DFT (r2SCAN) gives CaNiSn2 [#63] a partial DOS of Ca 3d states at EF per eV and Ca atom of 0.24, a partial DOS of Ni 3d states at EF per eV and Ni atom of 0.35, a partial DOS of Sn 5s states at EF per eV and Sn atom of 0.061 and a partial DOS of Sn 5p states at EF per eV and Sn atom of 0.26.
r2SCAN shifted to the HSE06 gap + SOC predicts that Cs2K3NpO6 [#12] has a refractive index n for 589 nm light polarised at 25° to the c axis of 1.83, a refractive index n at 48° from [100] (λ = 589 nm) of 1.84 and a refractive index for 589 nm light polarised parallel to the b-axis of 1.84.
DFT (r2SCAN) predicts that NbFe2Ni9 [#123] has an average volume per atom of 11.3 Å^3/atom.
r2SCAN+U+rVV10 gives Al2TiI6Br2 [#12] a nearest-neighbour Al–Br distance of 2.35 Å, a nearest-neighbour Al–I distance of 2.50 Å and a nearest-neighbour Ti–Br distance of 2.75 Å.
DFT (r2SCAN) gives Ca2RhAs2 [#12] (remark: metallic, and in good metals electrons carry most of the heat) a ratio of bulk modulus to shear modulus of 1.68, a longitudinal elastic wave velocity (vl) of 4.66 km/s, a transverse sound velocity of 2.68 km/s, an average sound velocity of 2.98 km/s, a Debye temperature θD of 319 K and a lower limit of lattice thermal conductivity of 0.72 W/mK.
r2SCAN+U+rVV10 predicts that Cs2WCl4F2 [#12] has a separation of the two highest valence bands in the VBM spin channel of 0.42 eV.
DFT (r2SCAN) predicts that BaYbZn2Sn2 [#164] has a real part ε1 of the complex permittivity for 633 nm light of 10 and an imaginary part of the dielectric function at 633 nm of 22.
r2SCAN+U gives AgCu(SeO4)2 [#2] a mean Ag spin moment together with the spin it induces in its surroundings of 1 μ_B and a mean Cu spin moment together with the spin it induces in its surroundings of 1 μ_B.
DFT (r2SCAN) gives Y2MgF8 [#12] a hull distance of 41 meV atom⁻¹, a cohesive energy of 5.81 eV per atom and a theoretical density of 4.14 g cm⁻³.
hybrid DFT (HSE06) predicts that OsI2Cl8 [#12] has a calculated band gap of 0.50 eV.
r2SCAN+rVV10 gives C11H15Cl2NO2 [#4] a number of electrons in occupied 2p states per C atom of 2.8, a centre of gravity of the occupied C 2p states with respect to the top of the valence band of -4.51 eV, a number of electrons in occupied 1s states per H atom of 0.6, a centre of gravity of the occupied H 1s states with respect to the top of the valence band of -5.38 eV, a number of electrons in occupied 2p states per O atom of 4.7 and a centre of gravity of the occupied O 2p states with respect to the top of the valence band of -3.73 eV.
DFT (r2SCAN) predicts that Sc3Ir2Ga4 [#12] has a mean Bader effective charge QB of Sc of 1.58 e, a mean Bader effective charge QB of Ir of -1.87 e and a mean Bader effective charge QB of Ga of -0.25 e.